## pyridine adsorbed on GaN(10-10), with one NH2 on each top Ga and one H on each top N, adsorbed without dissociation, 1.01/nm²
r²SCAN+rVV10 results
shortest hydrogen bond (N-H···N, from the surface's H to the acceptor): 2.22 Å

## C-type Y$_2$O$_3$, Ge substituting for Y (GeY), charge 0, spin 1/2, on the Y site with 6 O at a mean 2.28 Å, about C3 symmetry, nucleus: O with 3 Y at 2.17 to 2.23 Å, 2.62 Å from the atom with the most spin, mean of 3 alike
r²SCAN on HSE06 geometries results
remark: this charge is never the stable one
quadrupole coupling eQVzz/h of ¹⁷O: -1.98 MHz
net spin on the atom (in its Voronoi cell): 0.067 electrons